DFT results

* GaAs [F-43m, cubic], ordered alloy with Te substituting for 1 of 8 As atoms, electrically neutral F-43m cell of Ga8As7Te, tensile test along [111], fully relaxed apart from the imposed strain: r2SCAN meta-GGA (remark: on a coarse k-mesh that may miss the band edges) band gap (from the highest filled to the lowest empty level, so zero if the guest adds carriers, at r2SCAN's highest stress) 0.00 eV
* AlN, oxygen substitutional on nitrogen adjacent to a scandium substitutional on aluminum, charge-state-specific ground-state geometry: r2SCAN meta-GGA (remark: not checked against measurements) lowest principal value of the elastic dipole (positive if it expands the crystal) (charge +1, Fermi level at the valence band top) 4.6 eV, middle principal value of the elastic dipole (positive if it expands the crystal) (charge +1, Fermi level at the valence band top) 7.2 eV, highest principal value of the elastic dipole (positive if it expands the crystal) (charge +1, Fermi level at the valence band top) 10.1 eV